DFT results

Compound & Space group & System & Method & Lowest q = 0 optical phonon frequency ν$_{opt}$ (minus sign if imaginary) [cm^-1] \\
\hline
BaNi2GaSi & I4mm & - & MACE-MPA-0 (machine-learned potential) & 44.49 \\
In4PAs3 & P-43m & +1.6% uniaxial strain along [111] & DFT-PBEsol & 50.81 \\